boron nitride [Fmm2], ε = +2.4% along [100], all other strain components zero | LDA | average electron effective mass 0.47 m₀
rhombohedral cesium germanium tribromide [R3m], in the CsGeCl3 lattice | PBE | average electron effective mass 0.17 m₀
molybdenum sulfide selenide [C2/m], (100)-plane biaxial strain: +2% | rVV10 | average electron effective mass 0.66 m₀
ordered Hg0.5Zn0.5S [P63mc], +4.5% shear deformation between [1-100] and [0001] | r2SCAN | average electron effective mass 0.10 m₀